crystalline Zr3TiN4 on amorphous HfSiO4, with 7 interfacial O atoms per nm²
functional: r²SCAN
remark: a learned potential made the glass; this method failed its lab check
effective work function (EWF): 4.785 eV

carbon replacing germanium at the interface between NiGe(212) and Ge(001), 0.78×10¹⁴ per cm²
functional: r²SCAN
remark: another sort of site lies lower; the Fermi level reaches a band edge; an idealized interface; this method failed its lab check
dopant-induced shift of the electron Schottky barrier: 0.01 eV

TaNi2(110)/RaF2(111) interface
functional: r2SCAN+rVV10
remark: this method failed a lab check: work of separation
work of separation: 1.56 J m⁻²

Ta5Si3(211)/MgB9N(10-11) interface
functional: r2SCAN+rVV10 with HSE06 band edges
remark: this method failed a lab check: a barrier's change between two metals on one substrate
n-type Schottky barrier: 0.91 eV
p-type Schottky barrier: 1.44 eV

interface of AlGaN (75% Al) with AlN on GaN(0001)
functional: HSE06 + SOC
conduction band discontinuity ΔEc (positive if higher in AlN): 0.448 eV
calculated energy gap of Al0.75Ga0.25N: 4.544 eV
calculated energy gap of AlN: 5.080 eV

Sn(100) on an InTaO4(010) substrate
functional: r2SCAN+rVV10 with HSE06 band edges
n-type Schottky barrier: 1.66 eV

trigonal Si3N4(10-10)/Rh(110) interface
functional: r2SCAN+rVV10
remark: this method missed its lab check
film's out-of-plane static permittivity: 7.85

interface of SrTiO3 with KTaO3 on CaHfO3(001)
functional: a dielectric-dependent hybrid + SOC
remark: this method failed a lab check: barrier for electrons
conduction band discontinuity ΔEc (positive if higher in KTaO3): 0.003 eV